crystal & symmetry & system & theory & remark & isotropic component of the ¹⁷⁷Hf hyperfine tensor [MHz] & axial part (A∥ − A$_{iso}$)/2 of the ¹⁷⁷Hf hyperfine tensor [MHz] \\
\hline
monoclinic HfO$_2$ & P2$_1$/c & Hf self-interstitial, charge +1, spin 1/2, about C1 symmetry, nucleus: Hf with 7 O at 2.04 to 2.25 Å, 5.26 Å from the atom with the most spin & PBEsol on HSE06 geometries & hardly checked against measurements for such a metal; the orbital term is left out, and may be large; the isotropic part lacks core polarization & 15.0 & 0.50 \\